First-principles data

the Na + Sn system (two neutral atoms in free space) (lowest-energy state found, with respect to the isolated atoms) was studied in scalar-relativistic LDA (remark: not checked against measurements), where its pair potential V(r) at r = 1.2 Å equals 38.91 eV, its pair potential V(r) at r = 1.3 Å equals 25.63 eV, its pair potential V(r) at r = 1.4 Å equals 17.22 eV, its pair potential V(r) at r = 1.5 Å equals 11.72 eV, its pair potential V(r) at r = 1.6 Å equals 7.992 eV and its pair potential V(r) at r = 1.8 Å equals 3.483 eV.

the Nb + Ir system (two neutral atoms in free space) (lowest-energy state found, with respect to the isolated atoms) was studied in scalar-relativistic r2SCAN (remark: not checked against measurements; lacks spin-orbit coupling, which matters here), where its pair potential V(r) at r = 1.8 Å equals -2.962 eV and its pair potential V(r) at r = 2 Å equals -5.042 eV.

the P + Sn system (two neutral atoms in free space) (lowest-energy state found, with respect to the isolated atoms) was studied in scalar-relativistic PBE0 (remark: not checked against measurements), where its pair potential V(r) at r = 1.2 Å equals 50.87 eV, its pair potential V(r) at r = 1.3 Å equals 33.57 eV, its pair potential V(r) at r = 1.4 Å equals 21.62 eV, its pair potential V(r) at r = 1.5 Å equals 13.26 eV, its pair potential V(r) at r = 1.6 Å equals 7.439 eV and its pair potential V(r) at r = 1.8 Å equals 0.826 eV.

the Li + Hg system (two neutral atoms in free space) (lowest-energy state found, with respect to the isolated atoms) was studied in scalar-relativistic r2SCAN (remark: not checked against measurements), where its pair potential V(r) at r = 0.125 Å equals 9863.6 eV, its pair potential V(r) at r = 0.15 Å equals 7000.0 eV, its pair potential V(r) at r = 0.2 Å equals 3879.9 eV, its pair potential V(r) at r = 0.25 Å equals 2389.9 eV, its pair potential V(r) at r = 0.3 Å equals 1580.2 eV and its pair potential V(r) at r = 0.35 Å equals 1086.4 eV.

Within scalar-relativistic MP2, the Cs + Ta system (two neutral atoms in free space) (lowest-energy state found, with respect to the isolated atoms) (remark: not checked against measurements; lacks spin-orbit coupling, which matters here) is found to have a pair potential V(r) at r = 2.4 Å of 0.834 eV, a pair potential V(r) at r = 2.6 Å of 0.026 eV and a pair potential V(r) at r = 2.8 Å of -0.409 eV.

Within scalar-relativistic ωB97M-V, the Al + Cu system (two neutral atoms in free space) (lowest-energy state found, with respect to the isolated atoms) (remark: not checked against measurements) is found to have a pair potential V(r) at r = 0.5 Å of 742.6 eV, a pair potential V(r) at r = 0.6 Å of 429.2 eV, a pair potential V(r) at r = 0.7 Å of 258.4 eV, a pair potential V(r) at r = 0.8 Å of 152.0 eV, a pair potential V(r) at r = 0.9 Å of 89.92 eV and a pair potential V(r) at r = 1 Å of 54.65 eV.

the C + Cl system (two neutral atoms in free space) (lowest-energy state found, with respect to the isolated atoms) was studied in scalar-relativistic PBE0 (remark: not checked against measurements), where its pair potential V(r) at r = 0.1 Å equals 7736.0 eV, its pair potential V(r) at r = 0.125 Å equals 5443.9 eV, its pair potential V(r) at r = 0.15 Å equals 4036.6 eV, its pair potential V(r) at r = 0.2 Å equals 2447.6 eV, its pair potential V(r) at r = 0.25 Å equals 1584.2 eV and its pair potential V(r) at r = 0.3 Å equals 1061.5 eV.

Within scalar-relativistic ωB97M-V, the C + Br system (two neutral atoms in free space) (lowest-energy state found, with respect to the isolated atoms) (remark: not checked against measurements) is found to have a pair potential V(r) at r = 1.5 Å of -1.701 eV and a pair potential V(r) at r = 1.6 Å of -2.824 eV.

the Sc + Tc system (two neutral atoms in free space) (lowest-energy state found, with respect to the isolated atoms) was studied in scalar-relativistic Hartree-Fock (remark: not checked against measurements), where its pair potential V(r) at r = 0.6 Å equals 897.9 eV, its pair potential V(r) at r = 0.7 Å equals 531.5 eV, its pair potential V(r) at r = 0.8 Å equals 308.9 eV, its pair potential V(r) at r = 0.9 Å equals 183.5 eV, its pair potential V(r) at r = 1 Å equals 112.2 eV and its pair potential V(r) at r = 1.1 Å equals 70.23 eV.

Within scalar-relativistic ωB97M-V, the Ga + In system (two neutral atoms in free space) (lowest-energy state found, with respect to the isolated atoms) (remark: not checked against measurements) is found to have a pair potential V(r) at r = 2.2 Å of -0.195 eV and a pair potential V(r) at r = 2.4 Å of -0.784 eV.

an isolated pair of neutral He and Pt atoms (lowest electronic state found, relative to the separate atoms) was studied in scalar-relativistic LDA (remark: not checked against measurements; lacks spin-orbit coupling, which matters here), where its pair potential V(r) at r = 2 Å equals 0.021 eV, its pair potential V(r) at r = 2.2 Å equals -0.021 eV, its pair potential V(r) at r = 2.4 Å equals -0.031 eV and its pair potential V(r) at r = 2.6 Å equals -0.029 eV.

the Nb + Ba system (two neutral atoms in free space) (lowest-energy state found, with respect to the isolated atoms) was studied in scalar-relativistic CCSD(T) (remark: not checked against measurements), where its pair potential V(r) at r = 0.35 Å equals 8666.1 eV, its pair potential V(r) at r = 0.4 Å equals 5966.8 eV, its pair potential V(r) at r = 0.45 Å equals 4298.8 eV, its pair potential V(r) at r = 0.5 Å equals 3194.4 eV, its pair potential V(r) at r = 0.6 Å equals 1831.1 eV and its pair potential V(r) at r = 0.7 Å equals 1063.8 eV.

Within scalar-relativistic ωB97M-V, a single gas-phase pair of neutral Cu atoms (lowest-energy state found, with respect to the isolated atoms) (remark: not checked against measurements) is found to have a pair potential V(r) at r = 0.25 Å of 8795.6 eV, a pair potential V(r) at r = 0.3 Å of 5707.5 eV, a pair potential V(r) at r = 0.35 Å of 3907.7 eV, a pair potential V(r) at r = 0.4 Å of 2627.4 eV, a pair potential V(r) at r = 0.45 Å of 1801.5 eV and a pair potential V(r) at r = 0.5 Å of 1270.6 eV.

the K + Tc system (two neutral atoms in free space) (lowest-energy state found, with respect to the isolated atoms) was studied in scalar-relativistic CCSD(T) (remark: not checked against measurements), where its pair potential V(r) at r = 0.3 Å equals 5768.9 eV, its pair potential V(r) at r = 0.35 Å equals 3992.1 eV, its pair potential V(r) at r = 0.4 Å equals 2764.0 eV, its pair potential V(r) at r = 0.45 Å equals 1980.2 eV, its pair potential V(r) at r = 0.5 Å equals 1461.1 eV and its pair potential V(r) at r = 0.6 Å equals 844.7 eV.

the Cd + In system (two neutral atoms in free space) (lowest-energy state found, with respect to the isolated atoms) was studied in scalar-relativistic Hartree-Fock (remark: not checked against measurements), where its pair potential V(r) at r = 0.35 Å equals 8968.8 eV, its pair potential V(r) at r = 0.4 Å equals 6202.9 eV, its pair potential V(r) at r = 0.45 Å equals 4495.4 eV, its pair potential V(r) at r = 0.5 Å equals 3355.3 eV, its pair potential V(r) at r = 0.6 Å equals 1918.2 eV and its pair potential V(r) at r = 0.7 Å equals 1105.2 eV.

an isolated pair of neutral Ne and Cr atoms (lowest electronic state found, relative to the separate atoms) was studied in scalar-relativistic Hartree-Fock (remark: not checked against measurements), where its pair potential V(r) at r = 0.125 Å equals 11708.7 eV, its pair potential V(r) at r = 0.15 Å equals 8494.4 eV, its pair potential V(r) at r = 0.2 Å equals 4848.1 eV, its pair potential V(r) at r = 0.25 Å equals 3020.6 eV, its pair potential V(r) at r = 0.3 Å equals 2026.6 eV and its pair potential V(r) at r = 0.35 Å equals 1432.5 eV.